DFT results

Compound	Symmetry	System	Theory	Magnetic-ion contribution to the states at the poorer edge of the DMFT gap (0 if there is no gap or a wide band sets it) [%]
VPd2	Cmcm	u: 4.2, double counting: fixed, bands: pbesol, kelvin: 600	PBEsol+DMFT at 600 K with U = 4.2 eV and a fixed double counting	0.00